Calculated properties

NbW3 (Immm) was studied in DFT-PBEsol (remark: doubtful), where its mean Fermi speed equals 7.827 10⁵ m/s. Within DFT-HSE06, SnBi3 (Pmm2) (remark: doubtful) is found to have a mean Fermi speed of 8.537 10⁵ m/s. Within AM05, Nb3Pd (Cmmm) is found to have a mean Fermi speed of 4.445 10⁵ m/s. Within HSEsol, Ni2CuGa (P4/mmm) (+6.75% shear strain between [110] and [001]) (remark: doubtful) is found to have a mean Fermi speed of 5.818 10⁵ m/s. InAl2 (R-3m) was studied in DFT (LDA) (remark: doubtful), where its mean Fermi speed equals 11.00 10⁵ m/s. Hf2TaN (Cmmm) was studied in DFT-PBEsol (remark: doubtful), where its mean Fermi speed equals 4.030 10⁵ m/s. LaGa2Sb (P4/mmm) was studied in DFT-PBEsol (remark: doubtful), where its mean Fermi speed equals 5.901 10⁵ m/s. Within LAK, ZrAgZn2 (P4/mmm) (remark: doubtful) is found to have a mean Fermi speed of 3.873 10⁵ m/s. ZrInAl2 (P4/mmm) was studied in r²SCAN-L (remark: doubtful), where its mean Fermi speed equals 6.197 10⁵ m/s. Within PBEsol+D3(BJ), Ca3Mg (Pm-3m) (remark: doubtful) is found to have a mean Fermi speed of 2.938 10⁵ m/s. AgAl (I41/amd) (on the lattice of AgIn) was studied in DFT-PBEsol (remark: doubtful), where its mean Fermi speed equals 9.831 10⁵ m/s. Within DFT-r2SCAN, Hg2GaAl (C2/m) (remark: doubtful) is found to have a mean Fermi speed of 11.82 10⁵ m/s.